Computed values

1. orthorhombic CuGe2P3 (Imm2): HSE formation energy -0.13 eV atom⁻¹
2. Ti3TaIn2 (P4/mmm), at 2.5 GPa: SCAN+rVV10 calculated bandgap energy 0.00 eV